Simulation summary

anatase TiO2 in I41/amd, +3% shear strain between [110] and [001] | DFT (LDA) | computed smallest direct gap 2.377 eV [experiment: unstrained TiO2 (anatase, I41/amd): smallest direct gap = 3.5 eV]
MgCdZn2S4 in P3m1, -1% biaxial strain in the (0001) plane | DFT-HSE06 | computed smallest direct gap 2.645 eV